Simulation summary

GGA-PBE gives AgCu2Sn (space group P2_1/m) a formation energy of 0.04 eV per atom.

GGA-PBEsol gives In4Al2PAs5 (space group Cm) a formation energy of -0.27 eV per atom.

DFT-LDA predicts that Zr3WTiC5 (space group R3m) (remark: doubtful: it includes the strain energy of another functional's geometry) has a formation energy of -0.71 eV per atom.

GGA-PBEsol predicts that GeSi2O6 (space group C2) has a formation energy of -2.48 eV per atom.

GGA-PBEsol predicts that Sn3GeSi2N8 (space group Pm) (remark: doubtful) has a formation energy of -0.28 eV per atom.

PET-OMAD-S (machine-learned potential) gives IrPdSi2 (space group Pmn2_1) a formation energy of -0.71 eV per atom.

WC predicts that L10 NiPt (space group P4/mmm) (remark: doubtful: it includes the strain energy of another functional's geometry) has a formation energy of -0.08 eV per atom. When Pt0.5Ni0.5 (alloy, Fm-3m) is measured, the formation enthalpy is -9.264 kJ/mol, or -0.09601 eV/atom (298 K, solid solution, from solid Pt and Ni).

PET-OMat-S (machine-learned potential) predicts that Sn2Si4C5Ge (space group Cm) has a formation energy of 0.30 eV per atom.

DFT-LDA predicts that hexagonal Y2O3 (space group P-3m1) has a formation energy of -3.91 eV per atom. In experiments on Y2O3 (C), the formation enthalpy is -1905.3 kJ/mol (298 K).

SevenNet-0 (machine-learned potential) predicts that hexagonal Gd2O3 has a formation energy of -3.47 eV per atom. As measured, Gd2O3 (body-centred cubic, Ia-3) has a formation enthalpy of -433.9 kcal/mol (298.15 K).

PBEsol+D3 gives In3GaSe4 (space group Cm) (remark: doubtful: it includes the strain energy of another functional's geometry) a formation energy of -0.49 eV per atom.

SevenNet-l3i5+D3(BJ) (machine-learned potential) gives GeSiO4 (space group P2_1) a formation energy of -2.19 eV per atom.

GGA-PBE predicts that Cs2Ga2TeS3 (space group P1) has a formation energy of -0.99 eV per atom.

PET-OMat-S (machine-learned potential) predicts that In5P3As2 (space group I-4m2) has a formation energy of -0.23 eV per atom.

SCAN gives In5AlN4As2 (space group Cm) (remark: doubtful: it includes the strain energy of another functional's geometry) a formation energy of -0.16 eV per atom.

PET-OMat-S (machine-learned potential) predicts that PtPdSi2 (space group Pmc2_1) has a formation energy of -0.60 eV per atom.

PBE+D3(BJ) gives Zn2NCl (space group R3m) a formation energy of -0.31 eV per atom.

revTPSS gives InAl2AsSb2 (space group Cm) (remark: doubtful: it includes the strain energy of another functional's geometry) a formation energy of -0.15 eV per atom.

GGA-PBE predicts that TiNbC2 (space group R-3m) has a formation energy of -0.79 eV per atom.

PET-OMat-S (machine-learned potential) predicts that Ga6Al2In4As3Sb9 (space group Cm) has a formation energy of -0.16 eV per atom.

r²SCAN predicts that monoclinic HfO2 (space group P21/c) (remark: doubtful: it includes the strain energy of another functional's geometry) has a formation energy of -3.92 eV per atom. Experiment gives it a formation enthalpy of -1113 kJ/mol (monoclinic, 298 K).

GGA-PBEsol gives a nanosheet of Mo2S3Te a formation energy of -0.78 eV per atom.

PET-OMat-S (machine-learned potential) predicts that InTe (space group P6_3/mmc) (remark: doubtful: it includes the strain energy of another functional's geometry) has a formation energy of -0.35 eV per atom. As measured, InTe (I4/mcm) has a formation enthalpy of -17.2 kcal/mol (298 K).

WC gives V2MoWO8 (space group P1) (remark: doubtful: it includes the strain energy of another functional's geometry) a formation energy of -2.07 eV per atom.